[LAK on r2SCAN geometries] amorphous In-Ga oxide (In:Ga = 1:1), O atom (bonded to 2 In and 1 Ga; 3.65 Å from the defect) at interstitial H (charge -1; as a hydroxyl; nearest metals Ga at 2.3 Å, In at 2.6 Å, In at 2.7 Å, Ga at 2.7 Å and Ga at 2.7 Å) (remark: such values missed their lab check; a learned potential made the glass; metals trap two of the electrons, and in HSE06 such forms are almost never as stable as charge +1; includes a lasting rearrangement of the glass): C_Q(¹⁷O) = 3.16 MHz
[HSE06 on r2SCAN geometries] non-crystalline In–Ga–Zn oxide with [In]:[Ga]:[Zn] = 2:3:1, O atom (bonded to 1 In and 2 Ga; 3.36 Å from the defect) at interstitial H (charge -1; as H on metal; nearest metals In at 1.7 Å, In at 3.0 Å, Ga at 3.1 Å, Ga at 3.3 Å and Ga at 3.6 Å) (remark: such values missed their lab check; a learned potential made the glass; usually not the lowest form at this charge): C_Q(¹⁷O) = 4.72 MHz
[r2SCAN] amorphous In-Ga-Zn oxide (In:Ga:Zn = 1:3:6), O atom (bonded to 1 Ga and 2 Zn at 1.85 to 1.92 Å) (the higher in coupling of 2 such), defect-free, quenched sample 6 (remark: such values missed their lab check; a learned potential made the glass): C_Q(¹⁷O) = 5.55 MHz, electric field gradient asymmetry parameter = 0.46
[r2SCAN] amorphous indium-zinc oxide (5:1 In:Zn), O atom (bonded to 3 In; to 4 In without the defect; 2.67 Å from the defect) at interstitial H (charge -1; as H on metal; nearest metals In at 1.8 Å, In at 1.9 Å, In at 3.0 Å, In at 3.5 Å and Zn at 3.6 Å) (remark: such values missed their lab check; a learned potential made the glass; usually not the lowest form at this charge): C_Q(¹⁷O) = 4.83 MHz, electric field gradient asymmetry parameter = 0.28